Computed values

We ran PBEsol on Ag2Bi (space group R-3m) (on the lattice of Ag2In) and found that its basal-plane ρλ is 8.808 10⁻¹⁶ Ω m² and its c-axis resistivity–mean free path product is 10.40 10⁻¹⁶ Ω m². We ran PBE on hexagonal Pt1 Sb1 (space group P63/mmc, hexagonal) (using the PtBi cell parameters) and found that its basal-plane ρλ is 9.670 10⁻¹⁶ Ω m² and its c-axis resistivity–mean free path product is 12.36 10⁻¹⁶ Ω m². When W2CrN3 (space group P-6m2) is calculated with PBE (remark: not the ground state), the basal-plane ρλ is 10.57 10⁻¹⁶ Ω m² and the c-axis resistivity–mean free path product is 9.870 10⁻¹⁶ Ω m². We ran PBEsol on hexagonal Li2 Pd1 (space group P6/mmm, hexagonal) and found that its basal-plane ρλ is 20.21 10⁻¹⁶ Ω m² and its c-axis resistivity–mean free path product is 7.167 10⁻¹⁶ Ω m².